Computed values

Formula & Space group & Case & Method & Remark & Defect formation enthalpy ΔH$_{f}$ [eV] \\
\hline
Pd$_{5}$AuCu$_{2}$ & I4/mmm & neutral nitrogen interstitial (N$_\text{i}$), 32-atom supercell, elemental reference states & DFT (LDA) & doubtful: it includes the strain energy of another functional's geometry & 0.81 \\
filled skutterudite LaPt$_{4}$Ge$_{12}$ & - & neutral carbon interstitial (C$_\text{i}$), 34-atom supercell, elemental reference states & MACE-MPA-0 (machine-learned potential) & - & 2.36 \\
Ba$_{2}$RuN$_{2}$ & I4/mmm & neutral vacant nitrogen site (Va$_\text{N}$), 25-atom supercell, elemental reference states & DFT-PBEsol & - & 2.69 \\
Mg$_{5}$Sn$_{2}$ & C2/c & neutral vacant tin site (Va$_\text{Sn}$), Mg-rich environment, 28 atoms per supercell & PET-MAD-S 1.6 (machine-learned potential) & - & 1.01 \\
SnGeSi4N8 & I-4 & neutral Sn vacancy, 56-atom cell, from the pure elements & DFT-HSE06 & - & 7.78 \\
MgYAu$_{2}$ & P4/mmm & neutral vacant gold site (Va$_\text{Au}$), 32-atom supercell, elemental reference states & DFT-HSE06 & doubtful: it includes the strain energy of another functional's geometry & 1.57 \\
Ga$_{2}$AlNAs$_{2}$ & Cm & neutral vacant aluminum site (Va$_\text{Al}$), 36-atom supercell, elemental reference states & r2SCAN+D4 & - & 4.35 \\
ordered Ga$_{1.5}$Al$_{0.5}$NSb & P1 & neutral vacant gallium site (Va$_\text{Ga}$) (site 1 of 6), 32-atom supercell, elemental reference states & SCAN+rVV10 & doubtful: it includes the strain energy of another functional's geometry & 0.91 \\
NbPdGe & P$\bar{6}$2m & neutral vacant germanium site (Va$_\text{Ge}$) (next to 6 Nb and 3 Pd), 27-atom supercell, elemental reference states & SevenNet-l3i5 (machine-learned potential) & - & 2.35 \\
Sc$_{2}$Au$_{3}$In & P$\bar{3}$m1 & neutral scandium antisite on the indium site (Sc$_\text{In}$), 36-atom supercell, elemental reference states & PET-OMAD-S (machine-learned potential) & - & -0.61 \\
LaRhPF & P4/nmm & neutral lanthanum antisite on the rhodium site (La$_\text{Rh}$), 32-atom supercell, elemental reference states & DFT-HSE06 & doubtful: it includes the strain energy of another functional's geometry & 3.36 \\
CaY$_{2}$Ag$_{6}$ & P6/mmm & neutral yttrium antisite on the silver site (Y$_\text{Ag}$), 27-atom supercell, elemental reference states & OFR2 & doubtful: it includes the strain energy of another functional's geometry & 0.82 \\